Simulation summary

Compound, Space group, System, Functional, Remark, E_vac − E_F [eV]
WPt3, P63/mmc, "(0001) surface, 9.2 Å film", r2SCAN+D3(BJ)+SOC, -, 5.4
PtHfSe3Te, "C2/m, No. 12", "two-dimensional crystal, 2 layers", rev-vdW-DF2, doubtful, 4.8
Co5Fe, "P-62m, No. 189", "(10-10)-oriented surface, 3.7 Å film", LDA, -, 4.2
Sr2Sc2Bi2S, I4/mmm, "(100) surface, 12.2 Å film", LDA, -, 2.5
WV2, "P-3m1, No. 164", "(10-10)-oriented surface, 7.3 Å film", v2-sregTM, -, 4.0
Ru2ScP2, "I4/mmm, No. 139", "(100)-oriented surface, 4.0 Å film", LDA, -, 4.9
CoLaSrH6, "F-43m, No. 216", "(110)-oriented surface, 5.1 Å film", LDA, -, 2.9
TaW3, Immm, "(100) surface, 9.5 Å film", LDA, -, 3.8
CaZn2GaAl, I-4m2, "(100) surface, 10.1 Å film", r2SCAN+SOC, -, 4.0
VCoPtPd, I-4m2, "(100) surface, 5.6 Å film", PBEsol, doubtful, 4.8
RhRu5, "C2/m, No. 12", "(100)-oriented surface, 9.4 Å film", HSE06, -, 4.6
PdNbTa, "P4/nmm, No. 129", "(100)-oriented surface, 6.5 Å film", SCAN+rVV10, -, 4.0
ZrYGe, "I4/mmm, No. 139", "(001)-oriented surface, 7.9 Å film", r2SCAN+SOC, -, 2.7
SnRuSe, -, "(010) slab, about 9 Å thick (on the ordered crystal's own axes)", PBEsol, -, 4.5
Mg8PdAu2, Immm, "(001) surface, 6.2 Å film", HSEsol, -, 3.9
PdRu4Si5, "P4/mmm, No. 123", "(110)-oriented surface, 4.1 Å film", PBEsol, -, 4.9